DFT results

## calcite-type InBO3 in R-3c
HSE06 results
ΔHf: -2.14 eV atom⁻¹

## Y7Rh3 in P63mc
r2SCAN results
theoretical density: 5.94 g cm⁻³
ΔE vs. competing phases: 6 meV/atom
atomization energy per atom: 5.12 eV atom⁻¹
N(EF): 0.62 per eV per atom

## tetragonal Ti2Nb3Mo4 in I4/mmm, (001) surface
r2SCAN results
E_surf: 2.33 J m⁻²

## CuMnGaS3 in Cm
r2SCAN+rVV10 results
m*_DOS,e: 0.39 m_e
valence-band DOS effective mass: 3.70 m_e
minimum energy separation to the next conduction band for states near the CBM: 0.34 eV
electron effective mass in the lightest direction: 0.23 m_e
largest principal value of the conduction-band effective mass tensor: 0.86 m_e
energy separation between the CBM and the opposite-spin conduction band edge: 0.00 eV

## rhombohedral AgSn4Se8 in R-3m
r2SCAN+rVV10 results
theoretical density: 5.98 g cm⁻³
ΔE vs. competing phases: 2 meV/atom
atomization energy per atom: 3.39 eV atom⁻¹
N(EF): 0.15 per eV per atom

## Ti3Ni7 in C2/m
OFR2 results
average volume per atom: 11.7 Å³/atom

## orthorhombic SrMgF4 in Cmc21
r2SCAN+U, scaled to measurement results
Eem(Mn²⁺) from r²SCAN+U: 1.93 eV

## rhombohedral Sc16AlGe15O56 in R-3m
r2SCAN results
net magnetic moment μ: 0.00 μB per atom

## monoclinic CaHg2Te3 in Cc, (010) surface
the study of adsorption in HSE06 (starting from r2SCAN+rVV10's structures) results
S adsorption energy (HSE06): 0.19 eV

## monoclinic YWN3 in C2/c
r2SCAN results
K0: 72 GPa

## trigonal MgAl2Po4 in P-3m1
r2SCAN+rVV10 results
ΔHf: -0.38 eV atom⁻¹

## monoclinic NaTlS3 in Cm
r2SCAN+rVV10 results
average volume per atom: 25.2 Å³/atom

## orthorhombic Rb2Bi3 in Immm
r2SCAN results
rigidity modulus: 11 GPa
Young's modulus: 29 GPa

## tetragonal ordered AgIn0.5Al0.5Se2 in I-4, (110) surface
r2SCAN results
remark: perhaps lowered by a distortion
E_surf: 0.60 J m⁻²

## rhombohedral Bi3SbTe6 in R-3m
r2SCAN+D4 results
calculated energy gap: 0.62 eV

## tetragonal CuHg2AlS4 in I-4, Li interstitial (Li(i))
a hydrogen-like model (on r2SCAN's band mass) results
remark: a hydrogen-like estimate
donor transition level below the conduction band minimum: 0.01 eV
depth of the deepest CTL from the closest band edge: 0.01 eV

## monoclinic ordered GeTe0.5S0.5 in P21/m
HSE06 results
calculated energy gap: 0.86 eV

## hexagonal LiPtGa in P63/mmc
r2SCAN results
average volume per atom: 13.4 Å³/atom

## triclinic VSb3C8N8H20F24 in P1
HSE06 results
calculated direct gap Eg^dir: 4.55 eV

## monoclinic Ni2MnTe3 in P21/m
r2SCAN+rVV10 results
average volume per atom: 22.1 Å³/atom

## hexagonal Ba3Cr2MoO9 in P63/mmc, (11-20) surface
r2SCAN results
Ead of H using r²SCAN: -0.487 eV
r2SCAN-calculated adsorption energy E_ads for CO: -0.95 eV
r²SCAN adsorption energy difference ΔE_H − ΔE_CO: 0.46 eV

## tetragonal InGe2Sb in I-42d
PBEsol results
rigidity modulus: 26 GPa
Young's modulus: 66 GPa

## Zr2TaTe6 in C2/m
r2SCAN+rVV10 results
theoretical density: 7.01 g cm⁻³
ΔE vs. competing phases: 30 meV/atom
atomization energy per atom: 4.70 eV atom⁻¹
N(EF): 0.40 per eV per atom

## SrYScTe4 in P2/m, (011) surface
r2SCAN results
E_surf: 0.41 J m⁻²